compound; symmetry; functional; result
ordered Hf0.5Zr0.5SSe; #5; GGA-PBEsol; mean distance from Se to its 2 nearest neighbours 2.517 Å
ordered SnSe1.75S0.25; #1; GGA-PBEsol; mean distance from Se to its 2 nearest neighbours 2.550 Å
ordered In0.5Ga0.5AlSe2.5S0.5; #6; GGA-PBEsol; "mean distance from Se to its 2 nearest neighbours 2.437 Å; mean distance from S to its 2 nearest neighbours 2.382 Å"
S5 Se1; #5; PBE+D3(BJ); "mean distance from Se to its 2 nearest neighbours 2.258 Å; mean distance from S to its 2 nearest neighbours 2.113 Å"
Se1 Te5; #5; r2SCAN+D3(BJ); "mean distance from Se to its 2 nearest neighbours 2.630 Å; mean distance from Te to its 2 nearest neighbours 2.804 Å"
ordered Sb2Te0.75Se0.5S1.75; #6; PBE+D3(BJ); "mean distance from Se to its 2 nearest neighbours 2.733 Å; mean distance from Te to its 2 nearest neighbours 2.933 Å"